Q: What does r2SCAN+rVV10, from the optical spectrum give for La8GeSb5 [I-4]?
A: The Drude plasma frequency is 1.95 eV.

Q: What does r2SCAN, from the optical spectrum give for GaK3Cs4As2 [No. 12] (wavelength: 555, thickness: 200)?
A: The Drude plasma frequency is 2.01 eV.

Q: What does r2SCAN, from the optical spectrum give for CuYAsO [No. 129]?
A: The Drude plasma frequency is 3.59 eV.

Q: What does r2SCAN, from the optical spectrum give for ZrNaSe2 [No. 141]?
A: The Drude plasma frequency is 3.37 eV.

Q: What does r2SCAN+rVV10, from the optical spectrum give for K3Ba2Bi5O15 [R-3m]?
A: The Drude plasma frequency is 3.64 eV.

Q: What does r2SCAN+rVV10, from the optical spectrum give for La2TeBr2 [No. 166]?
A: The Drude plasma frequency is 3.03 eV.

Q: What does r2SCAN, from the optical spectrum give for CaSc3O2N2 [Cmmm]?
A: The Drude plasma frequency is 4.46 eV.

Q: What does r2SCAN+rVV10, from the optical spectrum give for Sn4InSb7 [No. 156]?
A: The Drude plasma frequency is 4.23 eV.

Q: What does r2SCAN+rVV10, from the optical spectrum give for Li2B [No. 160]?
A: The Drude plasma frequency is 5.19 eV.

Task: estimate the r2SCAN+rVV10, from the optical spectrum result for In3O4 [No. 227].
Answer: Drude plasma frequency 3.10 eV

Task: estimate the r2SCAN+rVV10, from the optical spectrum result for Ge3Te2Cl6 [No. 147] (wavelength: 555, thickness: 200).
Answer: Drude plasma frequency 2.08 eV

Q: What does PBEsol, from the optical spectrum give for Cu21OTe16 [No. 6] (wavelength: 633, thickness: 10)?
A: The Drude plasma frequency is 2.37 eV.

Q: What does r2SCAN, from the optical spectrum give for Ga2Li [No. 180]?
A: The Drude plasma frequency is 5.66 eV.

Q: What does r2SCAN, from the optical spectrum give for Y2BiO2 [I4/mmm]?
A: The Drude plasma frequency is 4.81 eV.

Task: estimate the r2SCAN, from the optical spectrum result for In6Cu2O5Br5 [No. 71].
Answer: Drude plasma frequency 2.41 eV

Q: What does r2SCAN, from the optical spectrum give for Au3AgK3 [No. 63]?
A: The Drude plasma frequency is 3.68 eV.